PtAg3 in Pm-3m (+2% biaxial strain in the (111) plane) was studied in LDA (VWN), where its electronic DOS in a window of about ±0.2 eV centered on the Fermi energy equals 0.312 states/eV per atom. Within DFT-HSE06, Ba2Zn2SnAs in P-6m2 is found to have an electronic DOS in a window of about ±0.2 eV centered on the Fermi energy of 0.663 states/eV per atom.